- tetragonal CrPO5 (P4/n): r2SCAN (remark: doubtful) directionally averaged hole effective mass (harmonic mean) 4.457 mₑ